Computed values

Crystal; Symmetry; Case; Theory; Remark; Result
BiSnTi₄N₂; No. 187; neutral V_Bi center, relative to the pure elements, supercell of 32 atoms; r2SCAN; doubtful; defect formation energy 0.48 eV
ordered InTe₀.₅Se₀.₅; No. 166; (112̄0) surface, 4.2 Å slab; WC; doubtful: it includes the strain energy of another functional's geometry; surface formation energy 0.33 J/m2
PdLaCd; No. 189; -; OFR2; doubtful: it includes the strain energy of another functional's geometry; ΔHf -0.70 eV/atom
Zn₂Ag₂SrBa; No. 164; (112̄0) surface, 4.6 Å slab; PBEsol; doubtful; density of states within about 0.2 eV of the Fermi energy 0.547 states/eV per atom
Fr3K2AgSb2; R-3m; neutral K vacancy, 32-atom cell; r2SCAN; -; "total magnetic moment per cell 0.982 μB; largest local spin magnetic moment μ_spin 0.058 μB"
orthorhombic cadmium orthostannate; -; Au_Sn center, on 1 of 4 sublattice sites; r2SCAN; -; largest local spin magnetic moment μ_spin 0.368 μB
Ir₂Ca₃Si₄; No. 12; Sr_Ca center (8-fold site), on 1 of 9 sublattice sites; SG4; doubtful: it includes the strain energy of another functional's geometry; ΔE_sub 0.06 eV
Nb₂TaTiC₃; No. 160; (112̄0) surface, 6.2 Å slab; HSE06; -; density of states within about 0.2 eV of the Fermi energy 0.437 states/eV per atom